Simulation summary

Task: estimate the r2SCAN-D4//PBE0-D3(BJ) result for the gas-phase reaction TiCl3(NEt2) → TiCl3 + NEt2 (remark: not checked against measurements).
Answer: bond dissociation enthalpy at 298 K 307.0 kJ/mol

Task: estimate the r2SCAN+rVV10 result for a freestanding HfO2 membrane with (010) faces and 6 cation layers, derived from the monoclinic P21/c polymorph (1×2 cell, bare) (remark: not checked against measurements; the k-mesh can miss a band edge).
Answer: electron affinity (from the bulk band edge, mean of both faces) 3.72 eV

Q: What does HSE give for interstitial Ru in rhombohedral YOF [R-3m] (with the pure elements as reservoirs) (remark: a lower state may be missing; a hybrid suits this metal reservoir poorly; not checked against measurements)?
A: The formation energy with Fermi level at valence band top (charge 0) is 6.35 eV and the formation energy with Fermi level at valence band top (charge -2) is 17.79 eV.

Task: estimate the ωB97M-V/C-PCM//B3LYP-D4 result for the H2O + Si(OH)(GeH3)(SiH3)2 reaction yielding Si(OH)2(SiH3)2 + GeH4 in water (undissociated molecules at 1 mol/L in pure water, no explicit solvent) (remark: checked against only a few measurements).
Answer: Gibbs energy of reaction at 25 °C -87.6 kJ/mol

Task: estimate the r²SCAN result for the 11 O atoms (those within 4 Å of the defect) at interstitial H (charge -1; as H on metal; nearest metals Ga at 1.7 Å, Ga at 1.8 Å, Ga at 2.5 Å, In at 2.8 Å and Ga at 3.2 Å) in amorphous InGaZnO4 (cooled at 270 K/ps) (remark: not checked against measurements; a learned potential made the glass; usually not the lowest form at this charge; includes a lasting rearrangement of the glass; without the cell's charged background, about 0.2 eV higher per unit of positive charge).
Answer: mean initial-state O 1s binding-energy shift (relative to the same atoms without the defect) -0.10 eV

Q: What does transition-state theory on optB88-vdW//r2SCAN+rVV10 give for bis(ethylcyclopentadienyl)ruthenium adsorbed on a full inhibitor layer of butanethiol (bound by BuSH + OH* → C4H9S* + H2O; 3.0 per nm²), less one molecule per cell, on m-ZrO2(-111) hydroxylated with 4.5 bridging OH nm⁻² (1.33 nm² cell, gas at 10 Pa) (remark: not checked against measurements; with estimated vibrations)?
A: The log10 of the equilibrium fractional coverage by the intact molecule, ignoring reactions (250 °C) is -2.3.

Q: What does rev-vdW-DF2 give for single Bi atom on unsupported 1H-phase TaS2 monolayer with one substitutional O at an upper-face S site (where it lands from above) (remark: the same calculation in r2SCAN+rVV10 missed its lab check)?
A: The height above the sheet's mid-plane is 2.90 Å.

Task: estimate the r2SCAN+rVV10 result for the reaction I(g) → I(surface) on I-adsorbed Ag(111) (θ = 6.9 I/nm², initially adsorbate-free surface) (0.86 nm² cell) (remark: this method missed its lab check; a rebuilt layer, which a real surface needn't reach).
Answer: mean reaction energy (from zero up to this coverage) -2.45 eV

Task: estimate the rev-vdW-DF2 result for the reaction Al(iPr-amd)I* → Al(iPr-amd)* + I* on Al/Ni-terminated NiAl(110) (iPr-amd: N,N'-diisopropylacetamidinate) (remark: this method puts whole depositions too far uphill; a bond is so stretched that an adsorbate may be little more than its pieces).
Answer: reaction energy (each species adsorbed separately) -0.07 eV

Task: estimate the rev-vdW-DF2 result for the reaction Cu(CH3CH(CH2)CH3)* + H* → Cu* + CH3CH(CH3)CH3* on Al-terminated θ-CuAl2(001) (remark: this method missed its lab check; a lower minimum lies just before the saddle).
Answer: activation barrier from the separately adsorbed reactants 0.69 eV

Q: What does r²SCAN give for an O atom (bonded to 2 In and 1 Zn; to 2 In, 1 Ga and 1 Zn without the defect; 1.68 Å from the defect) at an O vacancy holding one H (charge +1; as H on metal; the missing O was bonded to 3 In and 1 Zn; nearest metals In at 2.0 Å, In at 2.2 Å, Zn at 2.2 Å, In at 2.7 Å and In at 3.5 Å) in amorphous In-Ga-Zn oxide (In:Ga:Zn = 5:1:3) (remark: such values missed their lab check; a learned potential made the glass)?
A: The quadrupole coupling C_Q of ¹⁷O is 2.90 MHz and the field-gradient asymmetry η is 0.42.

Q: What does LAK on r2SCAN geometries give for a Zn atom (bonded to 4 O at 1.88 to 2.05 Å) in amorphous In-Ga-Zn oxide (In:Ga:Zn = 5:1:6) (defect-free, quenched sample 1) (remark: such values missed their lab check; a learned potential made the glass; the sign means little, as η is near 1)?
A: The quadrupole coupling C_Q of ⁶⁷Zn is 22.8 MHz.

Task: estimate the r2SCAN-D4//ωB97X-D3(BJ) result for gaseous Ir(EtCp)2 (name: bis(ethylcyclopentadienyl)iridium) (remark: not checked against measurements).
Answer: vertical ionization energy 4.51 eV, adiabatic ionization energy 3.85 eV, adiabatic electron affinity 0.58 eV and anion vertical detachment energy 1.27 eV

Q: What does optB88-vdW//r2SCAN+rVV10 give for the reaction O-H* + Ru(EtCp)2 → O-Ru(EtCp)* + EtCpH (Ru(EtCp)2 = bis(ethylcyclopentadienyl)ruthenium) on Cu2O(100) with a bridging OH density of 5.6 nm⁻², as a model of the native oxide on Cu (1.43 nm² cell) (remark: not checked against measurements)?
A: The reaction energy (from the separated reactants to the adsorbed products) is 0.25 eV, the reaction energy (from the separated reactants to the separated products) is 1.30 eV, the reaction energy (from the separated reactants to the separated products, with the surface annealed) is 1.10 eV and the desorption energy of the gaseous product is 1.05 eV.

Q: What does vdW-DF2 give for adsorbed pyridine on the bare Ir(111) surface (coverage 0.98 per nm², intact) (remark: the same calculation in r2SCAN+rVV10 missed its lab check)?
A: The adsorption energy (negative if bound) is -0.20 eV.

Q: What does RPA@PBEsol//r2SCAN+rVV10 give for the reaction HF(g) → HF(surface, split or whole) on (0001) surface of β-Si3N4 carrying 6.0 fluorine atoms and 6.0 NH groups per nm², following HF adsorption to a coverage of 1.3 nm⁻² (1.50 nm² cell) (remark: not checked against measurements; a rebuilt layer, which a real surface needn't reach)?
A: The mean reaction energy (from zero up to this coverage) is -0.78 eV.

Task: estimate the r²SCAN result for layered hexagonal AlN doped with 16.7 cat% Sc, held flat (clamped to the wurtzite phase's (0001) plane at -2% biaxial strain, one quasi-random Al40Sc8N48 cell) (remark: not checked against measurements).
Answer: energy relative to the wurtzite film 497.4 meV per formula unit

Task: estimate the ωB97M-V//ωB97X-D3(BJ) result for the gas-phase dissociation GeH3(NEtMe) → GeH3 + NEtMe (remark: not checked against measurements).
Answer: bond dissociation energy at 0 K 2.94 eV

Task: estimate the r2SCAN+rVV10 result for a 3-atom In cluster on hydroxylated α-Al2O3(0001), with 15.3 bridging OH per nm² (lowest flat-lying form).
Answer: shortest In-In distance within the cluster 2.88 Å, shortest distance to a surface O atom 2.50 Å, net Bader charge on the cluster 0.18 e, net Hirshfeld spin moment on the cluster 0.9 μB and adhesion energy against the free cluster frozen in this shape (positive if bound) 1.52 eV

Task: estimate the r2SCAN+rVV10 result for Al/Nb co-doped tetragonal HfO2 (P42/nmc) with 6.25% Al and 6.25% Nb on the cation sites (clamped to the polar phase's (001) plane at 0% biaxial strain, in its own lowest orientation, one quasi-random Hf28Al2Nb2O64 cell) (remark: the tetragonal cell is distorted, and is tetragonal only on average).
Answer: volume per cation site 33.04 Å³ and mean in-plane stress (positive if tensile) -1.5 GPa

Task: estimate the ωB97M-V/SMD//B3LYP-D4 result for the intermediate in the aqueous cleavage of the Si-Si bond of Si(SiH3)(OH)2-SiH3 (a cluster model of silicon) by water (helped by HF) (3 further explicit waters, etchant at 1 mol/L, direct path with no adduct; at this point: with the bond broken and a new group on the center).
Answer: intrinsic atomic orbital charge on the central Si 1.52 e and intrinsic atomic orbital charge on the leaving Si -0.23 e

Task: estimate the r²SCAN result for an O atom (bonded to 4 In at 2.09 to 2.27 Å) in In-Ga-Zn oxide (amorphous, 10:1:1 metal atomic ratio) (defect-free, quenched sample 4) (remark: such values missed their lab check; a learned potential made the glass).
Answer: quadrupole coupling C_Q of ¹⁷O -1.69 MHz and field-gradient asymmetry η 0.51

Task: estimate the B2GP-PLYP-D3(BJ)//ωB97X-D3(BJ) result for the gas-phase dissociation Ti(OEt)4 → Ti(OEt)3 + OEt (remark: not checked against measurements; a structure keeps a stray imaginary mode).
Answer: bond dissociation energy at 0 K 4.18 eV

Q: What does r2SCAN on HSE06 geometries give for Vac_N-Vac_Ga in GaN (charge -1, spin 1/2, about C1 symmetry, nucleus: N with 3 Ga at 1.92 to 1.93 Å, with the most spin) (remark: in a test radical the isotropic part was over 25% off the all-electron value)?
A: The isotropic ¹⁴N hyperfine coupling a is 59.1 MHz and the axial ¹⁴N hyperfine coupling b (A∥ = a + 2b) is 36.1 MHz.